ωB97M-V/SMD//B3LYP-D4 gives the Ge–Ge bond-breaking reaction between water and GeH2(OH)-GeH3 (a cluster representing germanium) under aqueous conditions with H3PO4 as the assisting species (direct mechanism with no adduct intermediate, 3 additional explicit waters, etchant concentration 1 mol/L) (remark: this method missed its lab check; ωB97M-V's barriers for Ge and SiGe are far above those from measured etch rates) a gas-phase electronic energy component of the Gibbs free energy of activation at 25 °C of 139.9 kJ mol⁻¹, a continuum solvation contribution to ΔG‡ at 25 °C of -37.2 kJ mol⁻¹, a ZPE contribution to ΔG‡ at 25 °C of 0.2 kJ mol⁻¹, a ΔH_therm contribution to ΔG‡(25 °C) of -0.7 kJ mol⁻¹ and an entropic barrier −TΔS‡ at 25 °C of 52.2 kJ mol⁻¹.
ωB97M-V/SMD//B3LYP-D4 predicts that the Si-N bond-breaking reaction in wet etching of silicon nitride by aqueous F⁻ (cluster model SiF3-NHSiH3) (6 extra explicit H2O, [etchant] = 1 M, associative pathway) (remark: this method missed its lab check; another path, with a much lower barrier, may be taken instead; ωB97M-V's Si-N barriers are far below those from measured etch rates) has a gas-phase electronic energy component of the Gibbs free energy of activation at 25 °C of 93.7 kJ mol⁻¹, a continuum solvation contribution to ΔG‡ at 25 °C of -54.8 kJ mol⁻¹, a ZPE contribution to ΔG‡ at 25 °C of -11.7 kJ mol⁻¹, a ΔH_therm contribution to ΔG‡(25 °C) of -5.6 kJ mol⁻¹ and an entropic barrier −TΔS‡ at 25 °C of 14.0 kJ mol⁻¹.
ωB97M-V/SMD//B3LYP-D4 predicts that the aqueous cleavage of the Ga-N bond of GaCl2(H2O)-NHGa(OH)2(H2O) (a cluster model of GaN) by HCl (3 further explicit waters, etchant at 1 mol/L, its parts already together, a path on which the metal first binds the new group) (remark: this method missed its lab check; the metal has fewer neighbors than in many solids, so may react far more easily than its film; the metal may hold too few waters; ωB97M-V's barriers on metals are below measured ones; forms with a further bridge, which can be much lower, were left out) has a gas-phase electronic energy component of the Gibbs free energy of activation at 25 °C of 56.7 kJ mol⁻¹, a continuum solvation contribution to ΔG‡ at 25 °C of 7.4 kJ mol⁻¹, a ZPE contribution to ΔG‡ at 25 °C of -2.7 kJ mol⁻¹, a ΔH_therm contribution to ΔG‡(25 °C) of -3.0 kJ mol⁻¹ and an entropic barrier −TΔS‡ at 25 °C of 7.6 kJ mol⁻¹.
ωB97M-V/SMD//B3LYP-D4 gives the Sn(OH)3-OZn(OH)(H2O)2 cluster (model of an In-, Ga-, Zn- or Sn-based oxide such as IGZO or ITO) undergoing Sn-O bond cleavage by H3PO4 in aqueous solution (3 additional explicit water molecules, 1 M etchant, pathway in which the metal first binds the incoming group) (remark: this method missed its lab check; the metal has fewer neighbors than in many solids, so may react far more easily than its film; the metal may hold too few waters; ωB97M-V's barriers on metals are below measured ones; forms with a further bridge, which can be much lower, were left out) a gas-phase electronic energy component of the Gibbs free energy of activation at 25 °C of 59.5 kJ mol⁻¹, a continuum solvation contribution to ΔG‡ at 25 °C of -16.3 kJ mol⁻¹, a ZPE contribution to ΔG‡ at 25 °C of -0.2 kJ mol⁻¹, a ΔH_therm contribution to ΔG‡(25 °C) of 0.9 kJ mol⁻¹ and an entropic barrier −TΔS‡ at 25 °C of -1.8 kJ mol⁻¹.
ωB97M-V/SMD//B3LYP-D4 predicts that the aqueous oxidation of the Si-Si bond of SiH(SiH3)(OH)-SiH3 (a cluster model of silicon) by H2O2 with NH3 (3 further explicit waters, etchant at 1 mol/L, its parts already together, multistep oxidation) (remark: this method missed its lab check) has a gas-phase electronic energy component of the Gibbs free energy of activation at 25 °C of -24.6 kJ mol⁻¹, a continuum solvation contribution to ΔG‡ at 25 °C of 4.5 kJ mol⁻¹, a ZPE contribution to ΔG‡ at 25 °C of 10.4 kJ mol⁻¹, a ΔH_therm contribution to ΔG‡(25 °C) of -1.9 kJ mol⁻¹ and an entropic barrier −TΔS‡ at 25 °C of 60.2 kJ mol⁻¹.
ωB97M-V/SMD//B3LYP-D4 gives the aqueous cleavage of the Sn-O bond of Sn(OH)3-OZn(OH)(H2O)2 (a cluster model of an oxide of In, Ga, Zn or Sn, such as IGZO or ITO) by HF (3 further explicit waters, etchant at 1 mol/L, a path on which the metal first binds the new group) (remark: this method missed its lab check; the metal has fewer neighbors than in many solids, so may react far more easily than its film; the metal may hold too few waters; ωB97M-V's barriers on metals are below measured ones; forms with a further bridge, which can be much lower, were left out) a gas-phase electronic energy component of the Gibbs free energy of activation at 25 °C of 12.4 kJ mol⁻¹, a continuum solvation contribution to ΔG‡ at 25 °C of 49.5 kJ mol⁻¹, a ZPE contribution to ΔG‡ at 25 °C of 0.9 kJ mol⁻¹, a ΔH_therm contribution to ΔG‡(25 °C) of -1.1 kJ mol⁻¹ and an entropic barrier −TΔS‡ at 25 °C of 0.2 kJ mol⁻¹.